Calculated properties

Within PET-MAD-S 1.6 (machine-learned potential), Mg5Lu (P4/mmm, tetragonal) is found to have a shear modulus (Hill average) of 18.11 GPa, a Young's modulus (Hill average) of 47.22 GPa, an elastic constant C11 of 49.99 GPa, an elastic constant C12 of 33.19 GPa, an elastic constant C13 of 38.14 GPa and an elastic constant C33 of 42.81 GPa.
La3ScPt4 (P4/mmm, tetragonal) (lattice fixed to that of Ca3ScPt4) was studied in SevenNet-0 (machine-learned potential), where its shear modulus (Hill average) equals 14.51 GPa, its Young's modulus (Hill average) equals 42.02 GPa, its elastic constant C11 equals 139.7 GPa, its elastic constant C12 equals 128.2 GPa, its elastic constant C13 equals 141.7 GPa and its elastic constant C33 equals 161.6 GPa.
CrAs2 (P-6m2, hexagonal) was studied in vdW-DF, where its shear modulus (Hill average) equals 39.42 GPa, its Young's modulus (Hill average) equals 100.7 GPa, its elastic constant C11 equals 109.1 GPa, its elastic constant C12 equals 55.17 GPa, its elastic constant C13 equals 36.74 GPa and its elastic constant C33 equals 221.2 GPa.
Na2VS2F (C2/m, monoclinic) was studied in MACE-MPA-0 (machine-learned potential), where its shear modulus (Hill average) equals 30.48 GPa, its Young's modulus (Hill average) equals 74.80 GPa, its Poisson's ratio (Hill average) equals 0.227, its longitudinal speed of sound in a polycrystal equals 5.391 km/s, its transverse speed of sound in a polycrystal equals 3.204 km/s and its elastic Debye temperature equals 412.6 K.